| Formula | Symmetry | Functional | Remark | Enthalpy of formation [eV/atom] |
|---|---|---|---|---|
| Ta6CN2 | C2/m | SCAN | doubtful: it includes the strain energy of another functional's geometry | -0.79 |